{"formula": "Hf2Zr2Ni2In5", "sg": "P2/m", "xc": "DFT (r2SCAN)", "mean Hf Bader volume [Å3]": 15.6, "mean Zr Bader volume [Å3]": 16.2, "mean Ni Bader volume [Å3]": 16.7, "mean In Bader volume [Å3]": 24.9}
{"formula": "Y10Ga3Bi3", "sg": "P-62m", "xc": "DFT (r2SCAN)", "mean Y Bader volume [Å3]": 20.4, "mean Ga Bader volume [Å3]": 37.7, "mean Bi Bader volume [Å3]": 41.7}
{"formula": "Mn3Pd12Ge", "sg": "P4/mmm", "xc": "DFT (r2SCAN)", "mean Mn Bader volume [Å3]": 10.9, "mean Pd Bader volume [Å3]": 15.9, "mean Ge Bader volume [Å3]": 13.4}
{"formula": "LaIr3Ga2", "sg": "P6/mmm", "xc": "DFT (r2SCAN)", "mean La Bader volume [Å3]": 20.4, "mean Ir Bader volume [Å3]": 20.7, "mean Ga Bader volume [Å3]": 11.7}
{"formula": "Y3Co4B4N3", "sg": "I4/mmm", "xc": "DFT (r2SCAN)", "mean Y Bader volume [Å3]": 12.7, "mean Co Bader volume [Å3]": 11.6, "mean B Bader volume [Å3]": 6.6, "mean N Bader volume [Å3]": 13.4}
{"formula": "Hf3CuZn2", "sg": "P4/mmm", "xc": "DFT (r2SCAN)", "mean Hf Bader volume [Å3]": 16.2, "mean Cu Bader volume [Å3]": 18.1, "mean Zn Bader volume [Å3]": 18.7}
{"formula": "Ru2PdGa4", "sg": "I4/mmm", "xc": "DFT (r2SCAN)", "mean Ru Bader volume [Å3]": 17.9, "mean Pd Bader volume [Å3]": 17.0, "mean Ga Bader volume [Å3]": 13.3}
{"formula": "BiSc2MoO8", "sg": "Cmmm", "xc": "DFT (r2SCAN)", "mean Bi Bader volume [Å3]": 14.7, "mean Sc Bader volume [Å3]": 8.5, "mean Mo Bader volume [Å3]": 8.6, "mean O Bader volume [Å3]": 13.6}
{"formula": "Sr2LaInN", "sg": "P4/mmm", "xc": "r2SCAN+rVV10", "mean Sr Bader volume [Å3]": 20.9, "mean La Bader volume [Å3]": 26.3, "mean In Bader volume [Å3]": 54.4, "mean N Bader volume [Å3]": 18.9}
{"formula": "Zr2V3Ni", "sg": "R-3m", "xc": "DFT (r2SCAN)", "mean Zr Bader volume [Å3]": 15.4, "mean V Bader volume [Å3]": 15.4, "mean Ni Bader volume [Å3]": 18.6}
{"formula": "quaternary Heusler CrFeCoGa", "xc": "DFT (r2SCAN)", "mean Cr Bader volume [Å3]": 10.5, "mean Fe Bader volume [Å3]": 12.7, "mean Co Bader volume [Å3]": 12.4, "mean Ga Bader volume [Å3]": 12.5}
{"formula": "C18H16ClNO", "sg": "P21", "xc": "r2SCAN+rVV10", "mean C Bader volume [Å3]": 10.4, "mean H Bader volume [Å3]": 6.8, "mean O Bader volume [Å3]": 13.3, "mean N Bader volume [Å3]": 10.7, "mean Cl Bader volume [Å3]": 30.3}
{"formula": "BaScB12", "sg": "Fm-3m", "xc": "DFT (r2SCAN)", "mean Ba Bader volume [Å3]": 20.8, "mean Sc Bader volume [Å3]": 13.1, "mean B Bader volume [Å3]": 9.2}
{"formula": "BaNiSn3", "sg": "I4mm", "xc": "DFT (r2SCAN)", "mean Ba Bader volume [Å3]": 26.5, "mean Ni Bader volume [Å3]": 17.8, "mean Sn Bader volume [Å3]": 27.9}
{"formula": "Bi3O2(AsO4)2", "sg": "P-1", "xc": "DFT (r2SCAN)", "mean Bi Bader volume [Å3]": 17.5, "mean As Bader volume [Å3]": 7.7, "mean O Bader volume [Å3]": 14.2}
{"formula": "MgRh2Ge", "sg": "P4/mmm", "xc": "DFT (r2SCAN)", "mean Mg Bader volume [Å3]": 4.8, "mean Rh Bader volume [Å3]": 18.5, "mean Ge Bader volume [Å3]": 13.8}
{"formula": "MnSb4S7", "sg": "C2/m", "xc": "r2SCAN+rVV10", "mean Mn Bader volume [Å3]": 11.7, "mean Sb Bader volume [Å3]": 21.1, "mean S Bader volume [Å3]": 26.7}
{"formula": "CaCoP4O12", "sg": "C2/c", "xc": "r2SCAN+U", "mean Ca Bader volume [Å3]": 11.8, "mean Co Bader volume [Å3]": 9.2, "mean P Bader volume [Å3]": 2.9, "mean O Bader volume [Å3]": 16.3}
{"formula": "HoWO4Cl", "sg": "C2/m", "xc": "DFT (r2SCAN)", "mean Ho Bader volume [Å3]": 13.1, "mean W Bader volume [Å3]": 11.4, "mean O Bader volume [Å3]": 15.9, "mean Cl Bader volume [Å3]": 30.5}
{"formula": "Sr3Ni2Ge3", "sg": "Cmcm", "xc": "DFT (r2SCAN)", "mean Sr Bader volume [Å3]": 20.3, "mean Ni Bader volume [Å3]": 19.0, "mean Ge Bader volume [Å3]": 28.5}
{"formula": "C7H5IO", "sg": "P212121", "xc": "r2SCAN+rVV10", "mean C Bader volume [Å3]": 10.4, "mean H Bader volume [Å3]": 6.4, "mean O Bader volume [Å3]": 18.4, "mean I Bader volume [Å3]": 40.6}
{"formula": "W2NiIr9", "sg": "P4/mmm", "xc": "DFT (r2SCAN)", "mean W Bader volume [Å3]": 11.7, "mean Ni Bader volume [Å3]": 10.0, "mean Ir Bader volume [Å3]": 15.2}
{"formula": "Ag5GaSn", "sg": "C2/c", "xc": "DFT (r2SCAN)", "mean Ag Bader volume [Å3]": 18.1, "mean Ga Bader volume [Å3]": 16.0, "mean Sn Bader volume [Å3]": 21.8}
{"formula": "BaAuPuS3", "sg": "Cmcm", "xc": "DFT (r2SCAN)", "mean Ba Bader volume [Å3]": 26.4, "mean Au Bader volume [Å3]": 22.1, "mean Pu Bader volume [Å3]": 19.9, "mean S Bader volume [Å3]": 27.1}